DFT results

## Ba2MgS3 [Pnma]
r2SCAN+rVV10 results
mean on site force constant (Ba): 77 N/m
mean on site force constant (Mg): 112 N/m
mean on site force constant (S): 86 N/m

## tetragonal ZnCs₃Br₅ [I4/mcm]
r2SCAN+rVV10 results
remark: without LO-TO splitting
top optical phonon: 220 cm⁻¹

## triclinic Y₅La₃O₁₂ [P1]
r2SCAN meta-GGA results
energy above hull: 26 meV/atom
cohesive energy: 7.10 eV/atom
density: 5.40 g/cm³

## beta-silver cadmium iodide [I4̄2m]
r2SCAN meta-GGA results
refractive indices for light polarised (across c): 2.120
refractive indices for light polarised (along c): 2.126

## monoclinic Na₂ZnSiO₄ (sodium zinc orthosilicate) [Pc], 600 K
r2SCAN meta-GGA results
cubic forces at classical thermal displacements percent of harmonic: 24
four phonon percent of heat carrying phonons scattering: 19
tunnelling percent of conductivity: 22

## monoclinic V₄Ga₂O₉ [C2/c]
r2SCAN+U results
mean phonon frequency (Ga): 224 cm-1
mean phonon frequency (V): 292 cm-1
mean phonon frequency (O): 455 cm-1

## triclinic TeS [P1]
r2SCAN meta-GGA results
refractive indices for light polarised (at θ = 85° from z and φ = 100° from x): 3.069
refractive indices for light polarised (at θ = 78° from z and φ = 9° from x): 3.332
refractive indices for light polarised (at θ = 13° from z and φ = −147° from x): 3.861

## cubic AlIn₇P₈ [F4̄3m]
r2SCAN+SOC results
undoped carriers of each sign (900 K): 5.9e+15 per cm³